Ag4Ca5Pd (space group P4/mmm) by r²SCAN → unit cell dimension a 3.640 angstrom, cell length c 18.34 angstrom, ρ 5.044 g/cm^3, average nearest-neighbour interatomic distance 3.148 angstrom, shortest Pd nearest-neighbour distance 3.075 angstrom, distance from palladium to the furthest atom in its first coordination sphere 3.075 angstrom
AlBa3Sn2Zn (space group Imm2) by r²SCAN → computed VBM–CBM gap 0.00 eV
PbSnTe4Zn2 (space group Pmmm) by MVS (remark: doubtful: the average over energy may be far from the value at the Fermi level itself, and can even change the other way) → DOS within ~0.2 eV of E_F 0.204 states/eV per atom
Al4CoNi3 (space group Pmmm), (100) biaxial strain, ε = +2% by r²SCAN (remark: doubtful) → strain energy E_s 6.912 meV atom⁻¹
As2CsMg4Sb (space group P4/mmm), (100) biaxial strain, ε = +1% by HSE → atomic volume 29.5 Å³ per atom
FeNi2Pt3 (space group P-1), P-1 site ordering by r²SCAN → net magnetization 0.99 μ_B/atom
Al5Y4Zn (space group Amm2), uniaxial strain ε = +1% along [100] by OFR2 → DOS within ~0.2 eV of E_F 0.777 states/eV per atom
CuGaO6Si2 (space group R3), (0001) biaxial strain, ε = -1% by r²SCAN → computed min. direct gap 1.014 eV